DFT results

Compound, Symmetry, Case, Method, Remark, "Binding energy to the dislocation (positive if they attract, charge +1) [eV]"
carborundum, #216, "H interstitial at the Si-core 30° Shockley partial dislocation, Burgers vector 1/6⟨112⟩, line along ⟨110⟩, glide plane (111), core structure: glide set, with its core atoms paired along the line, one defect per 12.3 Å of line", DFT-r2SCAN, this method missed its lab check in Si, 1.55